DFT results

intermetallic SrLa₂Cu (P4mm)
functional: DFT (PBEsol)
c13: 16.88 GPa
c33: 41.47 GPa
c44: 18.02 GPa
Drude plasma energy ħω_p averaged over directions: 3.356 eV
Drude ħω_p (ab-plane component): 3.473 eV
unscreened plasma frequency along c: 3.110 eV

SrPdPt₂O₆ (strontium palladium platinum oxide) (Cmmm), +4.5% biaxial strain in the (100) plane
functional: HSE06 hybrid DFT
softest optical mode frequency at q = 0 (negative if unstable): 108.5 cm⁻¹